Calculated properties

Na5CaSnSb (space group P-6m2) by r2SCAN+rVV10 with independent particles and r2SCAN+rVV10's gap -> electronic contribution to the relative permittivity at the independent-particle level 11.18, spread of the absorption onset energy E_onset between polarisations 0.16 eV
Sr6N2Te3 (space group I4/mmm) by r2SCAN with independent particles and r2SCAN's gap -> electronic contribution to the relative permittivity at the independent-particle level 6.03, spread of the absorption onset energy E_onset between polarisations 0.33 eV
Ca2BeN2 (space group I4/mmm) by an independent-particle absorption spectrum (r2SCAN, shifted to HSE06's gap) -> electronic contribution to the relative permittivity at the independent-particle level 4.90, spread of the absorption onset energy E_onset between polarisations 0.41 eV, computed energy of the absorption threshold above the fundamental gap 0.97 eV
LuAuO2 (space group R-3m), gap: HSE06, wavelength: 589, thickness: 500 by r2SCAN+rVV10 with independent particles and HSE06's gap -> electronic contribution to the relative permittivity at the independent-particle level 5.44
Ba2UO2Cl2F4 (space group C2/m) by an independent-particle absorption spectrum (r2SCAN, shifted to HSE06's gap) -> electronic contribution to the relative permittivity at the independent-particle level 2.92, Abbe's number 42.3, spread of the absorption onset energy E_onset between polarisations 0.90 eV, computed energy of the absorption threshold above the fundamental gap 1.14 eV
K2Mg2TeO6 (space group C2/m) by r2SCAN with independent particles and HSE06's gap -> electronic contribution to the relative permittivity at the independent-particle level 2.83, Abbe's number 50.5, spread of the absorption onset energy E_onset between polarisations 0.14 eV, maximum theoretical power conversion efficiency (PCE) of a solar absorber layer 500 nm thick 0.0 %, α at λ = 589 nm 0.00 per μm
Cs2BaO2 (space group Pbcn) by r2SCAN+rVV10 with independent particles and HSE06's gap -> electronic contribution to the relative permittivity at the independent-particle level 3.64, Abbe's number 20.0, spread of the absorption onset energy E_onset between polarisations 0.18 eV, maximum theoretical power conversion efficiency (PCE) of a solar absorber layer 500 nm thick 0.3 %, α at λ = 589 nm 0.00 per μm
NbBr5 (space group C2/m) by an independent-particle absorption spectrum (r2SCAN+D4, shifted to HSE06's gap) -> electronic contribution to the relative permittivity at the independent-particle level 5.33, spread of the absorption onset energy E_onset between polarisations 0.06 eV, computed energy of the absorption threshold above the fundamental gap 0.17 eV